Computed values

indium gallium zinc oxide (ZnInGaO₄) [R3m, rhombohedral], Pb(Zn) center / r2SCAN with HSE06 band edges (remark: further charges may be stable) / (2+/+) CTL above the VBM 1.90 eV / (2+/+) CTL below the CBM 1.11 eV / (+/0) CTL above the VBM 2.20 eV / (+/0) CTL below the CBM 0.81 eV
Ge₃Se₂Te [P3m1, trigonal], Seᵢ center / r2SCAN+rVV10 with HSE06 band edges (remark: further charges may be stable) / (0/2−) CTL above the VBM 0.55 eV / (0/2−) CTL below the CBM 0.15 eV
Li5ReO6 [C2/m], N on O's site, site 4i at 0.27 0 0.73 / r2SCAN with HSE06 band edges / (3+/2+) CTL above the VBM 1.78 eV / (3+/2+) CTL below the CBM 1.82 eV
indium vanadate-III, N(O) center, on the 8g position, fractional coordinates 0.24, 0.98, 0.25 / r2SCAN with HSE06 band edges / (+/0) CTL above the VBM 0.86 eV / (+/0) CTL below the CBM 3.84 eV / (0/−) CTL above the VBM 2.29 eV / (0/−) CTL below the CBM 2.42 eV
dibismuth trimolybdenum dodecaoxide (Bi₂Mo₃O₁₂) [P2₁/c, monoclinic], Biᵢ center / DD-RSH-CAM / (3+/2+) CTL above the VBM 3.04 eV / (3+/2+) CTL below the CBM 1.43 eV
SrSnO3 [Imma], Cl on O's site, site 8g at 0.25 0.04 0.25 / HSE06 (remark: further charges may be stable; The perfect crystal gains by a distortion that a defect or a carrier set off in another calculation, so it is probably unstable at 0 K, and these numbers are for the undistorted form) / (+/0) CTL above the VBM 3.45 eV / (+/0) CTL below the CBM 0.02 eV
ZnInAsTe [R3m], Te on As's site / HSE06 / (+/0) CTL above the VBM 1.01 eV / (+/0) CTL below the CBM 0.00 eV
Ba₃O₉Sb₂Sr [P-1, triclinic], K(Ba) center, Wyckoff 2i, at 0.36 0.68 0.6 in direct coordinates / HSE06 (remark: further charges may be stable) / (+/0) CTL above the VBM 0.48 eV / (+/0) CTL below the CBM 4.64 eV / (0/−) CTL above the VBM 0.73 eV / (0/−) CTL below the CBM 4.40 eV
Ga₃Ru [P4₂/mnm, tetragonal], Si(Ga) center, Wyckoff 8j, x = 0.35, y = 0.35, z = 0.27 / DD-RSH-CAM (remark: further charges may be stable) / (+/0) CTL above the VBM 0.58 eV / (+/0) CTL below the CBM 0.00 eV
4H-silicon carbide, As(Si)-Be(Si) / HSE06 (remark: at or just beyond a band edge in HSE06) / (+/0) CTL above the VBM -0.08 eV / (+/0) CTL below the CBM 3.22 eV
monoclinic hafnia [P2₁/c, monoclinic], La(Hf)-Si(Hf) / HSE06 / (0/−) CTL above the VBM 1.24 eV / (0/−) CTL below the CBM 4.45 eV
N₅Si₃Y [P2₁2₁2₁, orthorhombic], O(N) center, at (0.18, 0.7, 0.7), Wyckoff 4a / r2SCAN with HSE06 band edges / (+/−) CTL above the VBM 4.06 eV / (+/−) CTL below the CBM 1.08 eV